Calculated properties

r2SCAN, for its lowest face predicts that FePd5 (space group Cmmm) has a surface energy of 1.58 J/m2 and a work function of 4.97 eV.